DFT results

hydroxyl-covered (-111) face of monoclinic-phase HfO2 with 2.3 singly coordinated and 2.3 bridging OH species per nm², reaction [C4H9S]* + MoO2Cl2 → Cl* + [C4H9S]MoO2Cl at a full inhibitor layer of butanethiol (bound by BuSH + OH* → C4H9S* + H2O; 3.8 per nm²), 1.31 nm² surface unit cell by r2SCAN+rVV10 (remark: not checked against measurements) => reaction energy between isolated reactants and isolated products 0.38 eV
bare (100) face of TiN, reaction Co(CO)3(NO) → Co(CO)3* + NO* at a full inhibitor layer of aniline (bound by aniline → C6H6N* + ½ H2; 4.5 per nm²), 1.78 nm² surface unit cell by rev-vdW-DF2//r2SCAN+rVV10 (remark: not checked against measurements) => reaction energy with the products still adsorbed, referenced to the separated reactants 2.16 eV
bare cubic-phase TaN(100) with a distortion, reaction MoO2Br2 → MoOBr2* + O*, 1.54 nm² surface unit cell by RPBE//r2SCAN+rVV10 (remark: not checked against measurements; a structure isn't fully relaxed; its electronic state is in doubt; other bonds change too; the ideal slab's distortion is peculiar to this cell; the product is barely a minimum) => reaction energy with the products still adsorbed, referenced to the separated reactants -3.07 eV
bare (100) face of copper, reaction HfCp(NMe2)3 → C11H22HfN3* + H* (by C-H scission; HfCp(NMe2)3 = (cyclopentadienyl)tris(dimethylamido)hafnium), 1.01 nm² surface unit cell by rev-vdW-DF2//r2SCAN+rVV10 (remark: not checked against measurements) => reaction energy with the products still adsorbed, referenced to the separated reactants -0.59 eV
non-crystalline SiO2 with 4.1 surface OH groups per square nanometer, reaction O-H* + MoO2Cl2 → O-MoO2Cl* + HCl at a full inhibitor layer of (dimethylamino)dimethyl(3,3,3-trifluoropropyl)silane (bound by SiMe2(C2H4CF3)(NMe2) + H* → SiC5H10F3* + C2H7N; 2.1 per nm²), 1.45 nm² surface unit cell by rev-vdW-DF2//r2SCAN+rVV10 (remark: not checked against measurements; one patch of a glass that a learned potential made; the slab has a lower form) => reaction energy with the products still adsorbed, referenced to the separated reactants 0.35 eV, reaction energy between isolated reactants and isolated products 0.61 eV
amorphous MoO3 with 4.1 OH per nm² (a model of molybdenum's native oxide), carrying the product of Mo(cht)(CO)3 → Mo(cht)(CO)2* + CO, reaction Mo(cht)(CO)2* + H2 → MoH(cht)(CO)2* + H* (with that H on an atom that held the fragment), 1.46 nm² cell by r2SCAN+rVV10 (remark: not checked against measurements; one patch of a glass that a learned potential made; the precursor's own reaction is doubtful; the reference surface relaxed to a lower form; the surface rearranged as it relaxed) => reaction energy with the products still adsorbed, referenced to the separated reactants -0.19 eV
bare (110) face of tungsten, reaction HfI4 → HfI3* + I* at a full inhibitor layer of butanethiol (bound by BuSH → C4H9S* + ½ H2; 6.1 per nm²), less one molecule per cell,, 1.48 nm² surface unit cell by optB88-vdW//r2SCAN+rVV10 (remark: not checked against measurements; the inhibitors move aside, over an unknown barrier; the reference layer relaxed to a lower form) => reaction energy with the products still adsorbed, referenced to the separated reactants 0.65 eV
bare Ru(0001), reaction RuO4 → RuO3* + O* at a full inhibitor layer of benzenethiol (bound by PhSH → C6H5S* + ½ H2; 1.9 per nm²), less one molecule per cell,, 1.57 nm² cell by r2SCAN+rVV10 (remark: not checked against measurements) => reaction energy with the products still adsorbed, referenced to the separated reactants -5.54 eV